Simulation summary

α-cristobalite SiO2(101) surface with 4.9 single silanol groups per nm², band of the umbrella of CH3 bonded to C (one mode per cell) at the reacting site after the step O-MoCl4* + BEt3 → O-MoEtCl3* + BEt2Cl (earlier: MoCl5 binds at O-H and loses Cl as HCl), computational cell 1.6 nm² in area by r2SCAN+rVV10 (remark: not checked against measurements; the product may have lower forms) → infrared intensity I⊥ (per cell, field perpendicular to the surface plane) 9.0 km/mol